Relaxed structures from a DFT study of interstitial H near the interface of amorphous SiO2 on monolayer MoS2

They can include metastable forms and reference structures, such as a clean host or a free molecule. Learned potentials proposed many of the starting structures, and made any amorphous part.

A periodic cell (H9Mo16O86S32Si41, charge -1), relaxed in r2SCAN+rVV10:
184
Lattice="12.6898 0 0 0 10.9897 0 0 0 22.2049" pbc="T T T"
S 2.362 2.727 1.522
S 5.536 2.721 1.524
S 8.708 2.716 1.52
S 11.881 2.722 1.516
S 0.779 5.475 1.524
S 3.948 5.467 1.528
S 7.119 5.462 1.526
S 10.298 5.468 1.523
S 5.535 8.217 1.526
S 8.711 8.225 1.528
S 11.871 8.211 1.531
S 0.775 10.964 1.526
S 3.945 10.965 1.526
S 7.117 10.963 1.526
S 10.291 10.957 1.52
S 2.369 8.217 1.551
Mo 0.778 1.808 3.077
Mo 3.949 1.809 3.078
Mo 7.123 1.805 3.081
Mo 10.295 1.802 3.076
Mo 5.533 4.55 3.083
Mo 8.713 4.547 3.077
Mo 2.363 4.554 3.085
Mo 11.88 4.556 3.075
Mo 0.771 7.3 3.088
Mo 3.955 7.294 3.087
Mo 7.129 7.299 3.074
Mo 10.289 7.298 3.085
Mo 8.703 10.045 3.082
Mo 11.877 10.047 3.081
Mo 2.362 10.057 3.09
Mo 5.532 10.051 3.084
S 2.362 2.721 4.638
S 5.535 2.719 4.64
S 8.714 2.717 4.639
S 11.883 2.729 4.616
S 0.771 5.467 4.644
S 3.95 5.464 4.644
S 7.127 5.466 4.634
S 10.29 5.462 4.633
S 2.364 8.219 4.644
S 5.546 8.209 4.628
S 8.703 8.213 4.642
S 11.873 8.218 4.643
S 0.77 10.971 4.644
S 3.947 10.976 4.64
S 7.118 10.966 4.642
S 10.285 10.958 4.626
O 11.062 1.347 7.143
H 4.877 8.613 7.094
H 11.995 6.828 7.379
O 4.716 9.508 7.406
H 10.829 0.502 7.542
O 11.044 3.947 7.604
O 11.09 6.642 7.648
H 10.291 8.339 7.672
O 0.663 2.63 7.805
O 9.788 9.168 7.758
Si 11.724 2.539 8.015
O 7.3 9.905 8.026
Si 10.912 5.273 8.546
Si 5.758 10.113 8.49
O 5.349 0.671 8.663
Si 8.506 9.085 8.748
O 3.159 2.125 8.754
O 8.071 7.555 9.034
Si 1.601 2.33 9.117
O 9.398 5.306 9.097
O 5.565 3.122 9.443
Si 4.594 1.84 9.472
O 6.708 5.394 9.487
O 11.469 2.266 9.611
O 12.095 5.215 9.621
O 0.988 0.927 9.738
Si 8.139 6.109 9.74
O 5.67 9.359 9.914
O 1.389 3.523 10.179
O 8.825 9.77 10.174
Si 5.618 4.502 10.284
O 4.132 5.105 10.266
O 1.761 6.101 10.317
Si 12.21 1.079 10.444
O 11.238 10.771 10.386
Si 0.662 4.93 10.62
O 3.845 7.622 10.589
O 4.372 1.534 11.045
Si 3.209 6.208 11.001
Si 4.617 8.927 11.05
O 9.142 1.223 11.132
Si 9.762 10.702 11.075
O 8.314 6.122 11.334
O 3.516 10.093 11.257
O 5.964 4.362 11.869
O 12.493 1.417 11.997
Si 3.767 0.468 12.096
O 10.724 5.726 12.149
O 9.056 3.668 12.208
O 0.335 4.943 12.159
O 6.963 2.075 12.373
Si 8.592 2.138 12.361
Si 9.217 5.292 12.398
O 5.474 8.702 12.41
O 0.735 9.971 12.524
O 3.212 6.043 12.625
O 9.815 10.134 12.6
O 2.383 1.048 12.668
O 0.164 7.352 12.844
Si 0.856 0.565 12.886
Si 6.097 3.266 13.044
Si 12.005 5.929 13.201
O 4.827 0.087 13.268
Si 0.788 8.658 13.497
Si 5.822 9.821 13.537
O 7.348 10.309 13.454
O 9.051 1.361 13.726
O 4.673 2.785 13.667
O 2.38 8.307 13.761
Si 8.873 10.729 13.797
O 8.735 5.722 13.874
Si 2.9 6.792 14.029
H 12.189 4.898 14.247
O 6.924 3.824 14.328
O 0.467 0.801 14.428
O 11.047 6.885 14.384
O 1.754 6.066 14.947
O 4.279 6.851 14.912
O 0.16 9.195 14.917
Si 9.679 6.409 15.005
O 5.587 9.173 14.99
Si 4.086 2.823 15.183
O 2.84 3.813 15.21
O 9.277 10.188 15.247
O 8.774 7.619 15.64
Si 0.32 10.657 15.573
O 3.6 1.365 15.685
Si 6.794 3.633 15.928
Si 4.891 8.004 15.863
Si 1.869 4.83 15.985
O 5.217 3.381 16.214
O 9.891 5.296 16.196
Si 9.035 9.036 16.349
O 7.63 2.323 16.42
O 11.778 0.116 16.481
O 0.558 3.974 16.474
O 1.657 10.707 16.479
O 3.701 8.689 16.732
O 7.364 4.888 16.786
Si 2.715 0.842 16.932
O 5.988 7.482 16.956
O 10.362 8.894 17.258
O 7.736 9.419 17.282
Si 8.882 5.008 17.408
O 2.523 5.395 17.373
O 9.666 1.113 17.567
O 1.968 2.079 17.651
Si 11.215 0.79 17.823
Si 8.482 2.169 17.798
Si 0.666 3.042 17.82
O 3.668 0.092 17.999
Si 6.628 8.502 18.064
Si 3.808 9.472 18.147
O 12.058 2.14 18.15
O 9.157 3.599 18.163
O 9.09 6.173 18.488
O 12.593 8.441 18.637
Si 11.091 9.059 18.69
O 5.343 9.29 18.696
H 6.973 0.963 18.926
Si 2.126 5.234 18.949
O 7.521 1.745 19.035
O 1.001 4.049 19.049
O 11.267 10.656 19.006
O 2.61 8.919 19.078
O 7.4 7.875 19.339
H 4.012 4.191 19.519
Si 1.233 8.177 19.537
O 1.517 6.589 19.552
Si 8.863 7.238 19.67
O 10.096 8.303 19.742
O 3.445 4.899 19.832
O 0.826 8.725 21.004
O 8.829 6.543 21.129
H 8.075 5.988 21.345
H 1.5 8.685 21.693

A periodic cell (H9Mo16O86S32Si41, net moment 1 μB), relaxed in r2SCAN+rVV10:
184
Lattice="12.6898 0 0 0 10.9897 0 0 0 22.2049" pbc="T T T"
S 0.832 0.016 1.523
S 4.002 0.018 1.518
S 7.175 0.016 1.516
S 10.352 0.01 1.515
S 2.419 2.771 1.516
S 5.595 2.765 1.516
S 8.768 2.759 1.514
S 11.94 2.764 1.512
S 0.838 5.518 1.52
S 4.005 5.509 1.523
S 7.179 5.504 1.521
S 10.357 5.51 1.519
S 5.593 8.258 1.521
S 8.77 8.266 1.52
S 11.931 8.254 1.529
S 2.429 8.258 1.554
Mo 0.837 1.85 3.073
Mo 7.181 1.848 3.073
Mo 10.353 1.844 3.071
Mo 4.007 1.852 3.069
Mo 2.421 4.597 3.081
Mo 5.592 4.592 3.077
Mo 8.771 4.588 3.072
Mo 11.94 4.599 3.07
Mo 0.83 7.341 3.087
Mo 4.014 7.335 3.084
Mo 7.188 7.341 3.069
Mo 10.347 7.34 3.079
Mo 2.42 10.101 3.086
Mo 5.59 10.095 3.076
Mo 8.761 10.087 3.073
Mo 11.936 10.089 3.079
S 0.829 0.024 4.64
S 4.006 0.033 4.63
S 7.176 0.019 4.633
S 10.34 0.009 4.619
S 2.422 2.762 4.633
S 5.594 2.761 4.632
S 8.771 2.758 4.632
S 11.941 2.773 4.612
S 0.829 5.508 4.641
S 4.01 5.505 4.64
S 7.185 5.507 4.628
S 10.35 5.505 4.628
S 2.423 8.261 4.641
S 5.606 8.253 4.619
S 8.76 8.256 4.634
S 11.931 8.258 4.642
H 4.88 8.776 6.842
O 11.166 1.363 7.126
H 11.845 6.709 7.242
O 4.633 9.552 7.356
H 10.81 0.55 7.499
O 11 3.966 7.668
H 10.265 8.361 7.703
O 11.055 6.647 7.79
O 9.729 9.171 7.752
O 0.659 2.738 7.92
Si 11.717 2.566 8.046
O 7.222 9.866 8.003
Si 5.68 10.097 8.456
Si 10.857 5.262 8.638
O 5.312 0.66 8.7
Si 8.446 9.089 8.734
O 3.125 2.145 8.862
O 8.05 7.563 9.093
Si 1.572 2.335 9.212
O 9.359 5.304 9.234
O 5.533 3.142 9.431
Si 4.589 1.843 9.508
O 6.641 5.421 9.48
O 11.412 2.247 9.626
O 0.944 0.918 9.767
O 12.015 5.13 9.759
Si 8.064 6.119 9.788
O 5.558 9.3 9.856
O 8.753 9.818 10.142
O 4.074 5.139 10.244
Si 5.56 4.518 10.27
O 1.336 3.466 10.37
O 1.666 6.063 10.437
O 11.213 10.748 10.414
Si 12.16 1.069 10.459
Si 0.602 4.873 10.708
O 3.704 7.656 10.687
Si 3.157 6.199 11.034
O 9.134 1.232 11.132
O 4.437 1.562 11.097
Si 4.55 8.952 11.051
Si 9.717 10.699 11.055
O 3.491 10.154 11.28
O 8.144 6.085 11.407
O 5.888 4.37 11.859
O 12.451 1.475 12.002
O 10.588 5.98 11.995
Si 3.771 0.517 12.129
O 9.158 3.667 12.171
O 0.206 4.992 12.294
O 6.996 2.139 12.398
Si 8.62 2.148 12.368
Si 9.171 5.29 12.361
O 5.46 8.745 12.382
O 0.768 10.082 12.502
O 3.15 5.965 12.649
O 9.758 10.098 12.566
O 2.386 1.155 12.655
O 12.563 7.612 12.737
Si 0.862 0.674 12.881
Si 11.912 6.141 12.906
Si 6.077 3.301 13.05
O 4.79 0.094 13.322
Si 0.722 8.778 13.453
Si 5.798 9.827 13.547
O 7.321 10.334 13.51
O 9.074 1.345 13.723
O 4.675 2.788 13.692
O 2.243 8.235 13.684
Si 8.869 10.712 13.791
O 8.897 5.595 13.914
Si 2.803 6.747 14.024
O 6.897 3.907 14.32
O 0.477 0.882 14.427
H 11.235 3.096 14.394
O 11.432 6.031 14.454
O 1.618 6.022 14.891
O 4.162 6.842 14.915
O 0.083 9.282 14.872
O 5.559 9.115 14.968
Si 9.924 6.059 15.068
Si 4.079 2.854 15.205
O 2.836 3.852 15.21
O 9.359 10.105 15.188
O 9.327 7.489 15.527
Si 0.294 10.736 15.569
O 3.58 1.406 15.714
Si 6.787 3.679 15.922
Si 4.835 7.974 15.852
Si 1.82 4.832 15.979
O 5.213 3.429 16.223
O 9.948 5.019 16.305
Si 9.254 8.916 16.273
O 7.623 2.36 16.39
O 1.646 10.713 16.448
O 11.767 0.226 16.473
O 0.523 3.955 16.453
O 3.679 8.698 16.724
O 7.387 4.923 16.781
Si 2.691 0.851 16.945
O 5.943 7.405 16.91
O 7.872 9.149 17.114
O 10.538 8.931 17.236
O 2.46 5.452 17.341
Si 8.861 4.925 17.503
O 9.62 1.122 17.581
O 1.906 2.063 17.667
Si 11.178 0.84 17.838
Si 8.379 2.111 17.817
Si 0.626 3.059 17.829
O 3.661 0.1 17.994
Si 6.684 8.417 17.965
Si 3.868 9.486 18.132
O 11.99 2.208 18.175
O 8.97 3.541 18.329
O 9.162 6.169 18.46
O 5.456 9.342 18.542
O 12.684 8.515 18.699
Si 11.169 9.097 18.713
H 6.791 0.816 18.763
O 7.357 1.57 18.946
Si 2.123 5.26 18.934
O 0.985 4.088 19.028
O 11.283 10.702 19.01
O 2.732 8.907 19.121
O 7.417 7.828 19.281
H 3.957 4.109 19.505
O 1.558 6.615 19.573
Si 8.899 7.241 19.645
Si 1.327 8.212 19.588
O 10.12 8.321 19.692
O 3.461 4.889 19.763
O 0.939 8.77 21.049
O 8.872 6.561 21.103
H 8.091 6.072 21.381
H 1.604 8.709 21.748

A periodic cell (H9Mo16O86S32Si41, charge +1), relaxed in r2SCAN+rVV10:
184
Lattice="12.6898 0 0 0 10.9897 0 0 0 22.2049" pbc="T T T"
S 0.691 0.13 1.467
S 3.863 0.135 1.458
S 7.039 0.134 1.462
S 10.215 0.126 1.465
S 2.279 2.892 1.464
S 5.461 2.886 1.464
S 8.634 2.879 1.468
S 11.802 2.883 1.467
S 0.699 5.633 1.48
S 3.869 5.626 1.479
S 7.044 5.621 1.482
S 10.227 5.622 1.486
S 2.294 8.366 1.514
S 5.457 8.369 1.476
S 8.634 8.373 1.473
S 11.796 8.366 1.484
Mo 0.7 1.963 3.021
Mo 3.869 1.972 3.011
Mo 7.045 1.964 3.022
Mo 10.216 1.959 3.024
Mo 2.285 4.713 3.037
Mo 5.455 4.709 3.032
Mo 8.636 4.704 3.033
Mo 11.806 4.711 3.034
Mo 3.877 7.449 3.043
Mo 0.692 7.456 3.046
Mo 7.052 7.458 3.029
Mo 10.213 7.455 3.038
Mo 2.281 10.217 3.029
Mo 5.452 10.214 3.019
Mo 8.623 10.201 3.02
Mo 11.799 10.203 3.031
S 0.695 0.137 4.586
S 7.037 0.134 4.578
S 10.198 0.121 4.566
S 3.862 0.155 4.563
S 2.286 2.875 4.58
S 5.455 2.874 4.58
S 8.632 2.87 4.586
S 11.807 2.879 4.568
S 0.695 5.624 4.602
S 3.873 5.619 4.597
S 7.048 5.623 4.586
S 10.214 5.619 4.592
S 2.287 8.383 4.595
S 5.465 8.377 4.575
S 8.626 8.376 4.589
S 11.795 8.376 4.599
H 4.889 9.344 6.546
O 11.275 1.263 7.081
H 11.812 6.584 7.123
O 4.71 9.99 7.245
H 10.769 0.509 7.402
O 11.019 3.884 7.647
H 10.32 8.398 7.715
O 11.12 6.574 7.795
O 9.768 9.191 7.808
O 0.692 2.677 7.914
Si 11.744 2.486 8.007
O 7.259 9.873 8.099
Si 5.71 10.091 8.487
Si 10.9 5.183 8.617
Si 8.486 9.052 8.78
O 3.147 2.02 8.883
O 8.093 7.513 9.069
O 5.425 0.574 9.156
Si 1.571 2.241 9.202
O 9.409 5.245 9.235
O 6.706 5.36 9.489
Si 4.583 1.843 9.563
O 11.433 2.153 9.589
O 5.47 3.153 9.58
O 5.381 9.002 9.636
O 0.96 0.823 9.758
O 12.041 4.993 9.753
Si 8.131 6.078 9.775
O 8.755 9.72 10.229
Si 5.605 4.578 10.348
O 4.155 5.265 10.317
Si 12.164 0.977 10.43
O 1.401 3.364 10.383
O 1.668 5.96 10.441
O 11.21 10.665 10.423
Si 0.616 4.762 10.713
O 3.494 7.727 10.908
Si 4.534 8.92 10.986
Si 3.105 6.195 11.115
Si 9.729 10.636 11.097
O 9.134 1.17 11.155
O 3.623 10.269 11.161
O 4.234 1.723 11.288
O 8.186 6.059 11.397
H 4.034 2.567 11.74
O 5.907 4.374 11.938
O 12.458 1.395 11.974
O 10.63 5.915 11.983
O 9.167 3.629 12.176
O 5.553 8.8 12.241
Si 3.707 0.406 12.286
O 0.22 4.871 12.298
O 7.005 2.132 12.422
Si 8.641 2.11 12.383
Si 9.203 5.256 12.358
O 0.777 9.982 12.532
O 9.804 10.074 12.62
O 3.084 5.856 12.706
O 2.338 1.035 12.805
O 12.624 7.498 12.752
Si 0.772 0.57 12.926
Si 11.944 6.039 12.914
Si 6.155 3.311 13.135
O 4.796 0.012 13.384
Si 0.731 8.677 13.498
Si 5.862 9.751 13.522
O 7.352 10.33 13.523
O 9.092 1.329 13.748
O 4.706 2.799 13.709
O 2.262 8.164 13.746
Si 8.906 10.693 13.836
O 8.91 5.578 13.902
Si 2.785 6.658 14.088
O 0.301 0.786 14.436
O 6.967 3.858 14.412
O 11.445 5.931 14.452
O 4.175 6.715 14.927
O 5.617 8.932 14.867
O 0.06 9.181 14.898
O 1.599 5.965 14.969
Si 9.938 6.014 15.072
Si 4.1 2.841 15.247
O 2.835 3.807 15.235
O 9.378 10.082 15.23
O 9.377 7.46 15.521
Si 0.277 10.638 15.598
O 3.636 1.373 15.716
Si 4.872 7.863 15.829
Si 6.819 3.628 16.022
Si 1.821 4.766 16.049
O 5.229 3.418 16.254
O 9.945 4.967 16.298
Si 9.253 8.871 16.298
O 1.717 10.648 16.319
O 7.622 2.294 16.488
O 0.532 3.882 16.518
O 11.832 0.099 16.602
O 3.729 8.649 16.656
Si 2.721 0.773 16.916
O 7.414 4.867 16.876
O 5.963 7.308 16.899
O 7.84 9.089 17.083
O 10.491 8.888 17.307
O 2.489 5.366 17.4
Si 8.916 4.871 17.546
O 9.655 1.049 17.614
O 1.907 1.952 17.651
Si 11.203 0.755 17.93
Si 8.433 2.053 17.893
Si 0.651 2.965 17.883
O 3.669 0.005 17.966
Si 6.689 8.33 17.96
Si 3.876 9.392 18.097
O 12.014 2.125 18.248
O 9.057 3.483 18.356
O 9.241 6.115 18.489
O 5.451 9.234 18.539
O 12.673 8.442 18.669
Si 11.162 9.027 18.771
H 6.92 0.75 18.95
Si 2.142 5.185 18.998
O 2.723 8.787 19.043
O 7.446 1.545 19.063
O 1.052 3.968 19.087
O 11.274 10.625 19.107
O 7.445 7.752 19.261
O 1.518 6.535 19.59
Si 1.315 8.137 19.562
H 3.937 4.047 19.722
Si 8.915 7.168 19.677
O 10.139 8.242 19.765
O 3.478 4.879 19.85
O 0.935 8.759 20.995
O 8.82 6.477 21.122
H 7.991 6.081 21.408
H 1.575 8.697 21.718

A periodic cell (H9Mo16O86S32Si41, charge +1), relaxed in r2SCAN+rVV10:
184
Lattice="12.6898 0 0 0 10.9897 0 0 0 22.2049" pbc="T T T"
S 0.755 0.114 1.492
S 3.926 0.119 1.484
S 7.101 0.118 1.484
S 10.278 0.111 1.489
S 2.343 2.872 1.485
S 5.521 2.866 1.485
S 8.695 2.863 1.487
S 11.865 2.867 1.484
S 0.762 5.62 1.494
S 3.93 5.609 1.493
S 7.106 5.603 1.495
S 10.287 5.61 1.5
S 2.353 8.357 1.526
S 5.519 8.356 1.49
S 8.697 8.362 1.491
S 11.855 8.354 1.505
Mo 0.762 1.949 3.042
Mo 7.106 1.948 3.043
Mo 10.279 1.947 3.043
Mo 3.932 1.953 3.037
Mo 5.517 4.693 3.047
Mo 8.698 4.69 3.049
Mo 11.867 4.699 3.047
Mo 7.114 7.441 3.041
Mo 5.514 10.197 3.041
Mo 8.683 10.187 3.042
Mo 2.347 4.698 3.052
Mo 0.754 7.442 3.062
Mo 3.938 7.434 3.054
Mo 10.273 7.441 3.056
Mo 2.345 10.201 3.053
Mo 11.863 10.189 3.055
S 0.759 0.123 4.609
S 3.931 0.135 4.595
S 7.098 0.119 4.601
S 10.26 0.109 4.587
S 2.348 2.861 4.601
S 5.518 2.861 4.6
S 8.694 2.858 4.604
S 11.87 2.872 4.583
S 0.757 5.609 4.616
S 3.935 5.605 4.611
S 7.108 5.608 4.6
S 10.277 5.606 4.608
S 2.35 8.364 4.611
S 5.528 8.355 4.586
S 8.683 8.358 4.605
S 11.857 8.358 4.619
H 4.808 8.998 6.649
O 11.44 1.258 7.107
H 10.633 0.738 7.16
H 11.833 6.613 7.229
O 4.565 9.649 7.321
O 10.983 3.907 7.67
H 10.27 8.365 7.703
O 9.697 9.147 7.744
O 11.112 6.589 7.868
Si 11.751 2.534 8.028
O 0.688 2.772 7.998
O 7.172 9.785 7.991
Si 5.64 10.042 8.443
Si 10.868 5.19 8.667
Si 8.418 9.04 8.718
O 5.352 0.598 8.85
O 3.122 2.068 8.919
O 8.069 7.513 9.106
Si 1.57 2.27 9.258
O 9.377 5.247 9.277
O 5.515 3.134 9.448
Si 4.604 1.825 9.535
O 6.661 5.383 9.501
O 11.378 2.173 9.594
O 0.917 0.848 9.78
O 12.013 4.963 9.8
Si 8.085 6.077 9.806
O 5.453 9.148 9.785
O 8.678 9.798 10.126
Si 5.566 4.511 10.291
O 4.095 5.167 10.263
Si 12.099 0.978 10.401
O 11.166 10.658 10.419
O 1.363 3.33 10.516
O 1.644 5.943 10.463
Si 0.587 4.762 10.765
O 3.546 7.658 10.802
Si 4.498 8.902 11.034
Si 9.656 10.648 11.046
O 9.117 1.196 11.133
Si 3.118 6.147 11.078
O 4.412 1.626 11.159
O 3.493 10.181 11.243
O 8.153 6.053 11.429
O 5.869 4.341 11.884
O 12.379 1.38 11.976
O 10.603 5.939 12.011
Si 3.849 0.482 12.11
O 9.161 3.627 12.181
H 2.299 2.161 12.262
O 6.982 2.111 12.408
Si 8.611 2.114 12.372
O 0.197 4.906 12.351
Si 9.18 5.252 12.376
O 5.433 8.753 12.353
O 2.319 1.222 12.547
O 0.885 10.012 12.514
O 9.694 10.047 12.558
O 3.12 5.867 12.687
O 12.608 7.547 12.745
Si 0.722 0.571 12.878
Si 11.917 6.089 12.936
Si 6.072 3.274 13.074
O 4.717 0.042 13.377
Si 0.767 8.692 13.482
O 7.269 10.336 13.528
Si 5.772 9.773 13.57
O 9.066 1.306 13.723
O 4.657 2.746 13.709
O 2.281 8.163 13.727
Si 8.835 10.676 13.799
O 8.908 5.544 13.93
Si 2.814 6.659 14.07
O 6.886 3.868 14.345
O 0.489 0.829 14.421
O 11.433 6.005 14.479
O 1.617 5.971 14.944
O 4.183 6.746 14.94
O 0.084 9.246 14.854
O 5.534 9.032 14.962
Si 9.92 6.018 15.094
Si 4.085 2.823 15.243
O 2.822 3.798 15.212
O 9.333 10.056 15.181
O 9.313 7.446 15.541
Si 0.303 10.68 15.592
O 3.584 1.366 15.725
Si 4.84 7.891 15.879
Si 6.794 3.638 15.953
Si 1.823 4.772 16.027
O 5.213 3.402 16.248
O 9.955 4.971 16.319
Si 9.237 8.877 16.283
O 7.615 2.309 16.408
O 1.676 10.655 16.419
O 11.784 0.195 16.478
O 0.526 3.895 16.487
O 3.68 8.619 16.739
O 7.401 4.878 16.802
O 5.961 7.342 16.921
Si 2.704 0.793 16.962
O 7.856 9.114 17.119
O 10.53 8.907 17.229
O 2.489 5.363 17.381
Si 8.877 4.872 17.527
O 9.621 1.062 17.572
O 1.896 1.986 17.678
Si 8.383 2.053 17.832
Si 11.176 0.79 17.856
Si 0.627 2.996 17.866
O 3.673 0.029 17.992
Si 6.689 8.36 17.984
Si 3.868 9.414 18.149
O 11.984 2.155 18.198
O 8.986 3.479 18.336
O 9.182 6.112 18.482
O 5.453 9.27 18.558
O 12.688 8.462 18.651
Si 11.175 9.044 18.708
H 6.837 0.733 18.823
O 7.373 1.517 18.968
Si 2.131 5.196 18.979
O 11.293 10.647 19.014
O 1.004 4.012 19.065
O 2.721 8.851 19.128
O 7.434 7.776 19.287
O 1.54 6.561 19.565
Si 1.308 8.157 19.579
H 3.899 4.016 19.709
Si 8.913 7.188 19.663
O 10.136 8.266 19.689
O 3.455 4.856 19.836
O 0.879 8.728 21.018
O 8.877 6.522 21.122
H 8.076 6.088 21.432
H 1.516 8.684 21.744

A periodic cell (H9Mo16O86S32Si41, net moment 1 μB), relaxed in r2SCAN+rVV10:
184
Lattice="12.6898 0 0 0 10.9897 0 0 0 22.2049" pbc="T T T"
S 0.904 0.099 1.497
S 4.072 0.101 1.493
S 7.248 0.1 1.491
S 10.42 0.093 1.498
S 2.488 2.849 1.494
S 5.664 2.843 1.491
S 8.837 2.847 1.492
S 12.012 2.85 1.496
S 0.903 5.596 1.5
S 4.073 5.585 1.492
S 7.252 5.585 1.502
S 10.433 5.592 1.512
S 2.492 8.342 1.524
S 5.665 8.341 1.496
S 8.839 8.349 1.499
S 11.995 8.336 1.509
Mo 0.906 1.927 3.049
Mo 4.076 1.933 3.044
Mo 7.249 1.928 3.046
Mo 10.421 1.935 3.042
Mo 5.659 4.67 3.046
Mo 4.078 7.414 3.048
Mo 7.257 7.422 3.044
Mo 5.66 10.182 3.045
Mo 2.489 4.676 3.053
Mo 8.84 4.67 3.054
Mo 12.015 4.677 3.057
Mo 0.894 7.421 3.061
Mo 10.416 7.43 3.057
Mo 2.489 10.183 3.057
Mo 8.82 10.17 3.052
Mo 12.015 10.17 3.051
S 0.905 0.102 4.61
S 4.077 0.111 4.6
S 7.241 0.103 4.604
S 10.419 0.094 4.578
S 2.493 2.844 4.602
S 5.663 2.844 4.601
S 8.836 2.84 4.603
S 12.012 2.843 4.597
S 0.908 5.592 4.614
S 4.079 5.587 4.602
S 7.248 5.589 4.599
S 10.426 5.594 4.602
S 2.494 8.341 4.604
S 5.666 8.338 4.584
S 8.825 8.339 4.605
S 12.004 8.344 4.614
H 10.944 0.969 6.487
H 4.941 8.911 6.635
H 11.019 6.416 6.737
O 11.045 1.224 7.415
O 4.622 9.361 7.431
O 10.896 3.939 7.682
O 10.989 6.589 7.694
H 10.248 8.252 7.719
O 9.684 9.045 7.743
O 0.59 2.74 7.902
Si 11.643 2.556 8.044
O 7.206 9.854 8.031
Si 5.656 10.053 8.437
O 5.242 0.624 8.633
Si 10.784 5.262 8.61
Si 8.429 9.046 8.733
O 3.084 2.176 8.831
Si 1.526 2.364 9.17
O 7.957 7.553 9.164
O 9.317 5.295 9.301
Si 4.547 1.816 9.427
O 5.52 3.089 9.443
O 6.59 5.39 9.513
O 11.414 2.31 9.668
O 11.972 5.193 9.719
O 0.943 0.95 9.794
Si 8.009 6.102 9.825
O 5.524 9.385 9.914
O 8.767 9.782 10.14
O 1.308 3.497 10.345
Si 5.52 4.468 10.278
O 4.012 5.04 10.266
Si 12.135 1.091 10.428
O 1.641 6.087 10.437
O 11.223 10.756 10.45
Si 0.553 4.908 10.654
O 3.76 7.572 10.678
O 4.363 1.496 11.037
Si 3.133 6.146 11.033
Si 9.709 10.683 11.042
O 9.104 1.208 11.134
Si 4.551 8.884 11.064
O 3.421 10.045 11.354
O 8.072 6.053 11.452
O 5.834 4.316 11.874
O 12.439 1.482 12.005
O 10.534 5.972 11.995
Si 3.854 0.41 12.074
O 9.115 3.64 12.189
O 0.167 4.993 12.252
O 6.956 2.091 12.409
Si 8.587 2.117 12.369
Si 9.125 5.266 12.377
O 5.449 8.694 12.405
O 0.837 10.059 12.512
O 2.386 1.175 12.645
O 9.769 10.09 12.564
O 3.117 5.922 12.654
O 12.53 7.609 12.727
H 2.533 2.132 12.777
Si 0.737 0.616 12.898
Si 11.871 6.13 12.882
Si 6.049 3.259 13.064
O 4.813 0.06 13.308
Si 0.716 8.731 13.465
O 7.329 10.285 13.512
Si 5.818 9.768 13.564
O 9.051 1.321 13.726
O 4.623 2.744 13.698
O 2.226 8.185 13.701
Si 8.877 10.684 13.793
O 8.883 5.554 13.939
Si 2.802 6.698 14.043
O 6.867 3.855 14.332
O 0.489 0.867 14.443
O 11.428 5.997 14.436
O 1.634 5.979 14.931
O 4.176 6.809 14.904
O 0.057 9.28 14.852
O 5.539 9.094 14.986
Si 9.927 6.027 15.076
O 2.8 3.781 15.201
O 9.368 10.079 15.187
Si 4.081 2.827 15.251
O 9.35 7.467 15.524
Si 0.304 10.703 15.6
O 3.599 1.365 15.734
Si 6.79 3.652 15.945
Si 4.841 7.928 15.869
Si 1.83 4.785 16.021
O 5.206 3.432 16.235
O 9.97 4.986 16.306
Si 9.267 8.89 16.281
O 7.595 2.321 16.419
O 1.689 10.652 16.407
O 11.802 0.225 16.501
O 0.526 3.925 16.494
O 3.679 8.633 16.742
O 7.412 4.899 16.769
O 5.965 7.362 16.902
Si 2.704 0.795 16.966
O 7.88 9.111 17.11
O 10.557 8.925 17.23
O 2.517 5.372 17.366
Si 8.883 4.896 17.509
O 9.627 1.098 17.562
O 1.875 1.986 17.654
Si 8.381 2.076 17.837
Si 11.176 0.822 17.87
Si 0.631 3.017 17.87
O 3.665 0.035 18.004
Si 6.702 8.37 17.974
O 11.98 2.19 18.212
Si 3.875 9.421 18.155
O 8.985 3.508 18.323
O 9.185 6.148 18.448
O 5.465 9.286 18.543
O 0.01 8.507 18.681
Si 11.178 9.069 18.721
H 6.783 0.811 18.837
O 7.398 1.532 18.987
Si 2.155 5.214 18.962
O 11.277 10.675 19.024
O 1.025 4.032 19.061
O 2.74 8.842 19.135
O 7.434 7.784 19.283
O 1.521 6.567 19.544
Si 1.32 8.168 19.599
O 3.536 4.822 19.692
Si 8.915 7.195 19.66
O 10.131 8.284 19.68
H 3.584 4.812 20.653
O 0.922 8.723 21.046
O 8.912 6.495 21.093
H 8.119 6.135 21.507
H 1.548 8.656 21.784
